DFT results

We ran RPBE on Zn impurity at the fcc-Cu Σ13(510)[001] STGB (one solute atom per 0.98 nm²) (remark: only its sign in r2SCAN was checked against measurements) and found that its Rice-Wang change in the work of separation per solute atom (negative if embrittling) (solute at its most stable site on either fracture surface) is -0.08 eV.